DFT results

Task: estimate the DFT-r2SCAN result for cubic wolfram (W) (space group #229) (stretched equally in all directions within (111), thickness unconstrained).
Answer: interatomic distance of the W-W neighbours stretched most by the load at 0% biaxial strain 2.743 Å, interatomic distance of the W-W neighbours stretched most by the load at 0.8% biaxial strain 2.760 Å, interatomic distance of the W-W neighbours stretched most by the load at 2% biaxial strain 2.787 Å, interatomic distance of the W-W neighbours stretched most by the load at 4% biaxial strain 2.832 Å, interatomic distance of the W-W neighbours stretched most by the load at 6% biaxial strain 2.879 Å and interatomic distance of the W-W neighbours stretched most by the load at 8% biaxial strain 2.926 Å